Calculated properties

WMoSSe3 in Cm, +5.4% shear strain between [010] and [100] by DFT (LDA) → ΔE vs. the undeformed cell 3.991 meV/atom, shearing stress (τ) 1.232 GPa
WV3Se4Te4 in P3m1 by DFT (LDA) → net magnetic moment μ 0.20 μB per atom
fluorite-type CoSi2 in Fm-3m by DFT-PBE → incompressibility 179 GPa; vs experimental value: CoSi2 (Fm-3m): bulk modulus 158 GPa (298 K, 660 A film on Si(100), from fitted C11 and C12, Brillouin scattering)
WPt3 in I4/mmm, -1.5% biaxial strain in the (001) plane by DFT-r2SCAN → min. optical phonon freq. at Γ (imag. as negative) 108.6 cm^-1
Ge3STe2 in P-3m1 by WC → formation enthalpy -0.17 eV per atom
TaWMoRu in F-43m, +1% biaxial strain in the (001) plane by AM05 → density of electronic states g(E) within roughly 0.2 eV on either side of the Fermi level 0.763 states/eV per atom, avg. Fermi velocity vF 3.919 10⁵ m/s, ΔE vs. the undeformed cell 4.658 meV/atom, average in-plane normal stress (+ tensile, − compressive) 4.978 GPa
Fe2Co3Cu3 in P4mm, +2.4% biaxial strain in the (001) plane by DFT (LDA) → density of electronic states g(E) within roughly 0.2 eV on either side of the Fermi level 0.809 states/eV per atom, degree of spin polarisation around EF -56.51 %, largest on-site spin moment 2.746 μ_B
Sn2CdSeTe2 in P3m1, on the lattice of Sn2GeSeTe2 by DFT-PBEsol → average nearest-neighbor distance 2.988 Å, ⟨d⟩ from the Cd site to its 6 NNs 2.940 Å
VTiTaC3 in I4mm, +0.8% biaxial strain in the (001) plane by DFT-PBEsol → V/N 10.1 Å³ per atom
Fe in Fm-3m, +4.5% biaxial strain in the (110) plane by DFT-PBEsol → volumetric mass density 8.699 g/cm³, average nearest-neighbor distance 2.382 Å, d_min(Fe–first shell) 2.382 Å, maximum first-shell Fe–neighbour separation r_max 2.516 Å; vs experimental value: unstrained Fe (bc cubic, Im-3m): density 7.86 g/cm³ (293 K)
cubic perovskite KBiO3 in Pm-3m by MACE-MPA-0 (machine-learned potential) → formation enthalpy -1.24 eV per atom
In2B2P3Sb in Amm2 by PET-OMat-S (machine-learned potential) (remark: doubtful: it relaxed to a cell whose proportions differ from the given one's by over 8%) → formation enthalpy 0.15 eV per atom
Ca3CSe in Pm-3m by PET-OMat-S (machine-learned potential) → min. optical phonon freq. at Γ (imag. as negative) -30.70 cm^-1
Fe6BC in Pmc21 by DFT-PBE → largest on-site spin moment 2.240 μ_B
hexagonal La2O3 in P-3m1, +0.75% uniaxial strain along [1-100] by DFT (LDA) → calculated band gap 3.67 eV; vs experimental value: unstrained La2O3 (P-3m1): band gap 6.0 eV (approximate)
CdPbTe2 in P3m1 by DFT (LDA) → electron band mass 0.30 mₑ